C3F3BrN2S3 (P21/m, No. 11) by r2SCAN+D3(BJ)+SOC => CBM effective mass 3.54 m₀
elpasolite Cs2NaYbCl6, +2.4% biaxial strain in the (001) plane by HSE (remark: 4f levels left out) => theoretical smallest valence-to-conduction band gap at the same k-point 6.629 eV, avg. in-plane stress (+ = tension) 0.819 GPa